Calculated properties

FePRu [Pnma, orthorhombic] by r2SCAN → calculated band gap E_g 0.00 eV
MnFe2O4 (manganous ferrite) [R-3, rhombohedral], (10-10) facet by r2SCAN+U → ionization potential 5.56 eV